Simulation summary

r2SCAN run on ordered CoAs0.5Sb0.5(010) surface (No. 8), 11.0 Å film finished: work function Φ = 5.00 eV
PBE run on ZrGa3(100) surface (No. 139), 7.7 Å film (remark: doubtful: the cell isn't fully relaxed) finished: work function Φ = 4.22 eV
r2SCAN+D3(BJ) run on YBr (No. 164), free-standing 2D crystal, 3 layers finished: work function Φ = 4.51 eV
r2SCAN run on SnP3 (R-3m), (10-11) surface, 16.3 Å film finished: work function Φ = 4.68 eV
rSCAN run on WSSe, iodine atom occupying a selenium lattice site in a sheet, 1 in 12 (remark: doubtful) finished: work function Φ = 4.39 eV
PBE run on CoNiAl2(110) surface (No. 123), 4.1 Å film finished: work function Φ = 4.75 eV
PBE run on CrB4(110) surface (No. 71), 9.6 Å film (remark: doubtful) finished: work function Φ = 5.21 eV
LDA run on TiWSi4(110) surface (No. 22), 4.0 Å film finished: work function Φ = 4.47 eV
PBEsol run on Pt2Mo-type MoNi2(001) surface, 3.8 Å film finished: work function Φ = 5.22 eV
PBE run on orthorhombic PtSi(001) surface, 15.0 Å film finished: work function Φ = 4.76 eV; vs observed: PtSi (Pnma): work function = 5.4 eV (approximate mid-value of reported values)
PBE run on NbMo(100) surface (No. 65), 4.8 Å film finished: work function Φ = 3.63 eV
PBEsol run on alpha-Fe(110) surface, 7.9 Å film finished: work function Φ = 4.96 eV; vs observed: work function = 5 eV (single crystal, (110) face, clean surface)
PBE run on CuNi3Sn2(001) surface (No. 71), 19.1 Å film finished: work function Φ = 4.42 eV
r2SCAN+D4 run on ordered Mg0.2Zn0.8O(100) surface (No. 12), 8.7 Å film finished: work function Φ = 4.90 eV
PBE run on CoNiSi4(100) surface (No. 59), 7.5 Å film finished: work function Φ = 4.98 eV
PBE run on Ni2AuSn (Fm-3m), (110) surface, 8.6 Å film finished: work function Φ = 4.83 eV
optB88-vdW run on InSn (C2/m), (010) surface, 9.9 Å film finished: work function Φ = 4.13 eV
PBE run on WMoIn2As2(100) surface (No. 12), 9.3 Å film finished: work function Φ = 4.04 eV
PBE run on ZrC, (001)-oriented slab, about 12 Å thick, with Ta for the outermost Zr finished: work function Φ = 3.81 eV
r2SCAN+rVV10 run on Fe2O3(0001) surface (No. 167), 4.4 Å film (remark: doubtful) finished: work function Φ = 3.58 eV; vs observed: Fe2O3 (α, R-3c): work function = 5.4 eV (single crystal, (0001) face, polished and annealed)
vdW-DF-C09 run on Sc2BC2, (110)-oriented slab, about 9 Å thick finished: work function Φ = 3.30 eV
PBE run on HfSn2 (P6222), (0001) surface, 10.1 Å film finished: work function Φ = 4.10 eV
revPBE run on LaI2 (I4/mmm), sheet, 3 layers finished: work function Φ = 3.91 eV
PBEsol run on Ti2HfCN2(110) surface (No. 139), 8.9 Å film finished: work function Φ = 3.02 eV